First-principles data

## Rh3Co5 intermetallic (Pmm2, No. 25)
PBEsol+DMFT results
maximum dynamically screened moment of a d shell in the paramagnetic state: 0.933 μ_B
largest equal-time local magnetic moment of any d shell: 1.686 μ_B
quasiparticle mass enhancement: 2.035

## WRu2Ni intermetallic (P4/mmm, No. 123)
PBEsol+DMFT results
maximum dynamically screened moment of a d shell in the paramagnetic state: 0.104 μ_B